First-principles data

Crystal & Case & Functional & Intrinsic atomic orbital charge on Cd [e] & Mean intrinsic atomic orbital charge per Cl ligand [e] & Mean intrinsic atomic orbital charge per water ligand [e] & Intrinsic atomic orbital charge on the most positive H [e] \\
\hline
aqueous [CdCl3(H2O)3]⁻ & distorted octahedral, singlet & ωB97M-V/SMD//B3LYP-D4 with no outer waters & 1.46 & -0.84 & 0.02 & 0.417 \\